Simulation summary

[DFT-r2SCAN] AgAu6Sn2 (C2/m): plasma frequency = 5.80 eV, Fermi velocity vF (rms) = 9.07 ×10⁵ m/s, resistivity–mean free path product (ρλ) = 14.1 ×10⁻¹⁶ Ω m², minimum plasma frequency = 4.91 eV, max. plasma freq. = 6.70 eV, ρλ along the most favorable axis = 10.6 ×10⁻¹⁶ Ω m²
[r2SCAN+rVV10] K6InS4 (P63mc): plasma frequency = 1.13 eV, Fermi velocity vF (rms) = 3.54 ×10⁵ m/s, resistivity–mean free path product (ρλ) = 137 ×10⁻¹⁶ Ω m², minimum plasma frequency = 0.91 eV, max. plasma freq. = 1.47 eV, ρλ along the most favorable axis = 79.2 ×10⁻¹⁶ Ω m²